Simulation summary

Formula & Symmetry & System & Functional & Calculated E_g [eV] \\
\hline
C18H8N4O2 & C2/m & +2% uniaxial strain along [100], other dimensions held & HSE06+D3(BJ) & 2.86 \\